DFT results

A zinc interstitial defect in Ba4AlSi3 [No. 25] was studied in r2SCAN, where its binding energy of an extra zinc atom to the host lattice equals -0.72 eV, its single-Zn insertion potential equals -0.36 V, its partial atomic volume of a single added Zn atom equals 19.3 Å³ and its difference in total cell magnetic moment (with minus without one interstitial Zn atom) equals -3.34 Bohr magnetons. Interstitial Zn in monoclinic tridymite (SiO2) [Cc] was studied in r2SCAN, where its binding energy of an extra zinc atom to the host lattice equals -1.97 eV, its single-Zn insertion potential equals -0.99 V, its partial atomic volume of a single added Zn atom equals 36.5 Å³ and its difference in total cell magnetic moment (with minus without one interstitial Zn atom) equals 0.00 Bohr magnetons.